First-principles data

W2CrMoO12 (space group Pmm2, no. 25)
functional: PBEsol
mean interatomic distance between chromium and its 4 nearest neighbouring atoms: 1.707 Å

beta-cesium chromium trichloride
functional: PBEsol
remark: not the ground state
mean interatomic distance between chromium and its 4 nearest neighbouring atoms: 2.415 Å